formula  space group  theory  remark  net magnetization [μ_B/atom]
Zr3MoRuGa  P3m1, No. 156  r²SCAN  -  0.00
Zn2WO4  C2/c, No. 15  r²SCAN  -  0.00
Ca3ZnAl4O10  Pca2_1, No. 29  r²SCAN  -  0.00
Y2Hf3N4  P-3m1, No. 164  r²SCAN  -  0.00
CdBeS2  Pna21  HSE  -  0.00
W2O3I2F2  C2/m, No. 12  r2SCAN+D4  -  0.00
CaMnSi  P4/nmm, No. 129  r²SCAN  -  0.00
Ni3Si4  R-3m, No. 166  r²SCAN  -  0.00
Sc3CuGa3  C2/m, No. 12  r²SCAN  -  0.00
DyICl2  C2/m, No. 12  rev-vdW-DF2  4f moments left out  0.00
TlBaAg2Te4  I4mm, No. 107  r2SCAN+rVV10  -  0.00
CsPrS2  P6_3/mmc, No. 194  r2SCAN+rVV10  4f moments left out  0.00
Sr5Sn3  I4/mcm, No. 140  GGA-PBEsol  -  0.00
Mn6FeCo5  Immm  r²SCAN  -  1.92
DyNi2In  Pmma  r2SCAN+rVV10  4f moments left out  0.00
CaNdAlO4  Cmcm, No. 63  r2SCAN+rVV10  4f moments left out  0.00